First-principles data

derived from first-order quasi-harmonic phonons in HSE06 (with r2SCAN's k-mesh correction) run on calcium gallium nitride (Ca₃Ga₂N₄) (space group C2/c, monoclinic) finished: thermoelastic relaxation strength ΔTE (HSE06, T = 300 K) = 12.58 parts per thousand
derived from first-order quasi-harmonic phonons in HSE06 (with r2SCAN's k-mesh correction) run on AlSiCN (space group Pmn2₁, orthorhombic) finished: thermoelastic relaxation strength ΔTE (HSE06, T = 300 K) = 1.82 parts per thousand